Simulation summary

Q: What does PET-OMat-S (machine-learned potential) give for Sc2Zn2Si (C2/m)?
A: The atomic volume is 17.3 Å^3/atom.

Task: estimate the r2SCAN-L result for TiFe2Zn20 (Fd-3m).
Answer: atomic volume 14.2 Å^3/atom

Q: What does HSE06 give for OsFeP2 (Pmc21)?
A: The atomic volume is 12.2 Å^3/atom.

Task: estimate the PBEsol result for AgIn2Sn2 (I4mm).
Answer: atomic volume 23.9 Å^3/atom

Q: What does r2SCAN give for MgSn2As2 (R-3m)?
A: The atomic volume is 24.1 Å^3/atom.

Task: estimate the SevenNet-l3i5 (machine-learned potential) result for Zr2TiCo3Cu6 (Fmmm).
Answer: atomic volume 13.4 Å^3/atom

Q: What does r2SCAN+D3(BJ) give for Nb2SiSTe (P3m1)?
A: The atomic volume is 20.7 Å^3/atom.

Q: What does r2SCAN give for Zn8Se4Te3S (R3m)?
A: The atomic volume is 24.4 Å^3/atom.

Task: estimate the rVV10 result for YGaI4 (C2/m).
Answer: atomic volume 40.3 Å^3/atom

Task: estimate the r2SCAN result for AgIn2SbTe2 (I-4m2).
Answer: atomic volume 34.5 Å^3/atom

Task: estimate the BLYP result for Tl2AlGaSe4 (I-42m).
Answer: atomic volume 30.5 Å^3/atom

Q: What does PBEsol give for CaMn2NP (Cmcm)?
A: The atomic volume is 12.3 Å^3/atom.

Q: What does HSE03 give for Fe9AlGa2 (P-3m1)?
A: The atomic volume is 13.0 Å^3/atom.

Task: estimate the r2SCAN+SOC result for TaNb2Mo5 (I4/mmm).
Answer: atomic volume 16.4 Å^3/atom

Task: estimate the PBEsol result for HfTeH2 (R3m).
Answer: atomic volume 13.3 Å^3/atom

Q: What does r2SCAN give for ordered CrSn1.5Si0.5 (C2) (remark: not the ground state; doubtful: it relaxed to a cell whose proportions differ from the given one's by over 8%)?
A: The atomic volume is 20.9 Å^3/atom.